Computed values

At the rSCAN level, the (001) surface of SrZrO3 (space group C2/c) (11.1 Å film) shows a conduction band minimum below the vacuum level of 1.6 eV.

According to PBEsol, a sheet of Ga4TeSeS2 (remark: doubtful) has a conduction band minimum below the vacuum level of 4.1 eV.

At the HISS level, a (010) slab of orthorhombic In2AgSbTe2 (space group Cmc21, no. 36) (11.8-Å-thick slab) shows a conduction band minimum below the vacuum level of 3.9 eV.

At the r2SCAN+rVV10 level, a (10-11) slab of rhombohedral calcium titanium trioxide (space group R-3, no. 148) (4.4-Å-thick slab) shows a conduction band minimum below the vacuum level of 1.2 eV.

At the LDA level, a (010) slab of orthorhombic tin sesquiselenide (space group Pnma, no. 62) (6.0-Å-thick slab) (remark: doubtful: the cells may differ in a second way, such as a distortion that only some of them made, so their differences needn't come from the stated change) shows a conduction band minimum below the vacuum level of 4.6 eV.

At the LDA level, a (100) slab of tetragonal RbCl2 (space group I4/mmm, no. 139) (4.5-Å-thick slab) shows a conduction band minimum below the vacuum level of 3.7 eV.

At the rVV10 level, a nanosheet of trigonal ZnSnSSe (space group P3m1, no. 156) (2-layer slab) (remark: doubtful) shows a conduction band minimum below the vacuum level of 4.2 eV.

According to HSE06@PBE, a (001) slab of theta-aluminum(III) oxide (space group C2/m, no. 12) (10.9-Å-thick slab) has a conduction band minimum below the vacuum level of 3.2 eV. Measurements on Al2O3 (phase not stated) find an electron affinity of 1.35 eV.

According to PBEsol, the (010) surface of In5PAs4 (space group Imm2) (10.7 Å film) has a conduction band minimum below the vacuum level of 4.2 eV.

According to HISS, the (11-20) surface of InGa3P3As (space group R3m) (9.9 Å film) has a conduction band minimum below the vacuum level of 4.1 eV.

At the HSE12 level, a (110) slab of orthorhombic CoAsO4 (space group Imma, no. 74) (10.0-Å-thick slab) shows a conduction band minimum below the vacuum level of 4.1 eV.

At the PBEsol level, a (110) slab of orthorhombic Ag2SrGeS4 (space group Pmn21, no. 31) (10.6-Å-thick slab) shows a conduction band minimum below the vacuum level of 3.5 eV.

According to r2SCAN, a (010) slab of monoclinic In3YLa2Te6 (space group C2/m, no. 12) (20.0-Å-thick slab) has a conduction band minimum below the vacuum level of 3.0 eV.

According to HSE06, the (110) surface of Cu2HfSe2Te (space group C2/m) (7.7 Å film) has a conduction band minimum below the vacuum level of 3.9 eV.

At the PBEsol level, the (001) surface of GeSi2O6 (space group C2/c) (9.0 Å film) shows a conduction band minimum below the vacuum level of 5.9 eV.

At the LDA level, the (010) surface of ZnSe (space group Pmmn) (12.3 Å film) shows a conduction band minimum below the vacuum level of 4.3 eV. In the lab, ZnSe (F-43m) shows an electron affinity of 3.9 eV.

At the HSEsol+SOC level, a (100) slab of orthorhombic SiGe (space group Pmma, no. 51) (hydrogen-terminated film, 7.8 Å thick) shows a conduction band minimum below the vacuum level of 3.2 eV.

At the HSE06 level, a (110)-oriented film of ZnCd2Se3 (approximately 8 Å in thickness, {21-30}-oriented in the parent hexagonal frame, sulfur in place of the outermost selenium) shows a conduction band minimum below the vacuum level of 3.8 eV.

According to optB86b-vdW, a nanosheet of monoclinic Mo2S2SeTe (space group C2/m, no. 12) (3-layer slab) (remark: doubtful) has a conduction band minimum below the vacuum level of 4.0 eV.

At the HSEsol level, the (100) surface of GaAl4N5 (space group I-4) (7.0 Å film) shows a conduction band minimum below the vacuum level of 4.9 eV.

According to PBEsol, a (010) slab of monoclinic HgAg2SiS3Se (space group Cm, no. 8) (11.8-Å-thick slab) has a conduction band minimum below the vacuum level of 4.9 eV.

According to HSE06, a (010) slab of orthorhombic Al2In3P4As (space group Imm2, no. 44) (4.1-Å-thick slab) has a conduction band minimum below the vacuum level of 3.4 eV.

At the SCAN+rVV10 level, a (010) slab of orthorhombic magnesium telluride (space group Pmmn, no. 59) (14.0-Å-thick slab) shows a conduction band minimum below the vacuum level of 3.1 eV.

According to HSE06, a nanosheet of Zr3S5Te has a conduction band minimum below the vacuum level of 4.9 eV.

At the TM level, the (100) surface of Sc5SbSe5 (space group C2/m) (5.8 Å film) shows a conduction band minimum below the vacuum level of 3.7 eV.

According to r2SCAN, a (010) slab of monoclinic Al2InNAs2 (space group Cm, no. 8) (3.7-Å-thick slab) has a conduction band minimum below the vacuum level of 3.7 eV.

At the rev-vdW-DF2 level, the (001) surface of SnNb2O6 (space group C2/c) (11.1 Å film) shows a conduction band minimum below the vacuum level of 4.6 eV.

According to HISS+SOC, a (010) film of Li2PbO3 (about 14 Å thick, with Sn for the outermost Pb) has a conduction band minimum below the vacuum level of 4.4 eV.

At the r2SCAN level, a (001)-oriented film of MgNaRbO2 (approximately 9 Å thick, indexed in the ordered unit cell, with K on the outermost Rb sites) shows a conduction band minimum below the vacuum level of 1.5 eV.

According to r2SCAN+D3(BJ), a nanosheet of monoclinic vanadium trifluoride oxide (space group P21/c, no. 14) (1 ML) has a conduction band minimum below the vacuum level of 6.4 eV.

At the HLE17 level, a nanosheet of trigonal dialuminum triselenide (space group P3m1, no. 156) (2-layer slab) (remark: doubtful) shows a conduction band minimum below the vacuum level of 7.8 eV.

At the PBEsol level, a (001) slab of monoclinic KCsO (space group C2/m, no. 12) (20.3-Å-thick slab) shows a conduction band minimum below the vacuum level of 1.3 eV.